α-cristobalite SiO₂(101) with single silanols (one OH per surface Si) at 4.9 per nm², reaction O-AlMe(OiPr)* + O3 → O-Al(OiPr)(CH2-OOOH)* (oxidant's insertion; following O-H* + AlMe2(OiPr) → O-AlMe(OiPr)* + CH4; the grafted Al is bonded to one O and one OH of the surface), cell cross-section 1.63 nm² parallel to the surface
functional: r²SCAN+rVV10
remark: not checked against measurements
energy of adsorption before reaction, with negative values for bound states: -0.43 eV
reaction energy relative to the separated reactants: -1.84 eV
best-site reaction energy, separated reactants to product (best of the sites found): -2.35 eV

otherwise H-terminated Ge(110), reaction SiH2Cl2(g) → SiH2Cl* + Cl* (dissociative adsorption) at two bonded surface atoms (bare Ge and bare Ge), cell cross-section 1.36 nm² parallel to the surface
functional: RPBE//r²SCAN+rVV10
remark: not checked against measurements
energy of adsorption before reaction, with negative values for bound states: 0.23 eV
reaction energy relative to the separated reactants: -0.51 eV

clean Si(001)-2×1, reaction SiH2Br2(g) → SiH2Br* + Br* (dissociative adsorption; the two halves go to the two atoms of one dimer) at whichever two nearby dimer atoms give the lowest path (bare Si and bare Si), 2.36 nm² cell
functional: RPBE//r²SCAN+rVV10
remark: not checked against measurements
energy of adsorption before reaction, with negative values for bound states: 0.01 eV
reaction energy relative to the separated reactants: -1.63 eV

amorphous Si3N4 with 4.3 NH2 and 4.3 NH per nm², etch step (*N)2(*NH)Si(NH2) + HF(g) → (*N)2SiF(NH2)···*NH2 (HF adding across the Si-N back bond (to *NH)), at the Si that starts bonded to N at 1.71, N at 1.71, N at 1.81 and N at 1.85 Å, 1.16 nm² cell
functional: HSE06-D3(BJ)//r²SCAN+rVV10
remark: not checked against measurements; one patch of a glass that a learned potential made; one site of one small amorphous model; the surface is metastable, as it has a lower form
energy change on adsorption of the intact reactant (negative if bound): -0.90 eV

clean Si(001)-(2×1) with one Ge substituted at the closest like top-layer site that is not bonded to the reaction site, reaction SiH3CH3(g) → SiH2CH3* + H* (dissociative adsorption) at the two atoms of one dimer (bare Si and bare Si), cell cross-section 2.36 nm² parallel to the surface
functional: RPBE//r²SCAN+rVV10
remark: not checked against measurements
energy of adsorption before reaction, with negative values for bound states: 0.04 eV
reaction energy relative to the separated reactants: -1.63 eV

hydroxylated monoclinic ZrO2(-111), with 4.5 bridging OH per nm², reaction O-H* + Hf(NEtMe)4 → O-Hf(NEtMe)3* + HNEtMe (first ligand exchange), 1.33 nm² cell
functional: r²SCAN+rVV10
remark: not checked against measurements
energy of adsorption before reaction, with negative values for bound states: -2.21 eV
energy of reaction between isolated reactants and isolated products: -2.40 eV
reaction energy from separated reactants to separated products, best site found: -3.13 eV
E_rxn with the gaseous product still adsorbed, relative to the separated reactants: -2.92 eV
desorption energy E_des (gaseous product): 0.52 eV